With MACE-MPA-0+D3(BJ) (machine-learned potential), we obtain for Al₃GeO₈Sc [Cm, #8] a volume of 11 Å^3/atom.
With r2SCAN+D3(BJ), we obtain for Ga₃N₂P [I4̄m2, #119] a volume of 14 Å^3/atom.